Calculated properties

CuNa5N2 [I4/mmm], uniaxially strained by +0.5% along [001] / mBEEF / average volume per atom: 23 A^3/atom
AlLuH6 [R-3m], under 2 GPa pressure / hybrid DFT (HSE06) / unit-cell edge length a: 6.103 Å / lattice constant c: 5.866 Å / ρ: 5.476 g/cm3 / mean nearest-neighbour (NN) spacing: 1.763 Å / minimum first-shell coordination distance d_min of Lu: 2.221 Å / first-shell Lu bond distance (max.): 2.262 Å
wurtz-stannite GaCd2AgS4, uniaxially strained by -2.4% along [001] / DFT (PBEsol) / hole effective mass (harmonic mean over directions): 0.380 m_e / strain energy: 3.283 meV atom⁻¹ / uniaxial stress σ (positive in tension): -1.777 GPa
fluorobenzoic acid [P21] / r2SCAN+D3(BJ) / enthalpy of formation: -0.4 eV atom⁻¹